formula  space group  system  method  remark  formation energy [eV]
MgZn6Te7  R3m  neutral Te self-interstitial (Te_{i}), 42-atom simulation cell, with respect to the elemental phases  r2SCAN+SOC  doubtful: it includes the strain energy of another functional's geometry  1.9
CoPd6Zn  P4/mmm  neutral interstitial H atom (H_{i}), 32-atom simulation cell, with respect to the elemental phases  r2SCAN+rVV10  doubtful: it includes the strain energy of another functional's geometry  -0.1